Computed values

EuNi2Ge2 in I4/mmm by r²SCAN => total magnetic moment per atom 0.00 μB per atom
CaPdF4 in I4/mcm by r²SCAN => total magnetic moment per atom 0.00 μB per atom